Calculated properties

magnesium nickel oxide (Mg3NiO4) (Cmcm, No. 63), ion: O, by: vacancy, directions: 1 / r2SCAN+U (on a learned potential's structures, which DFT didn't relax again where its forces were small, with any size correction from that potential's own relaxations) / V_O hopping barrier E_mig for the easiest percolating pathway: 1.51 eV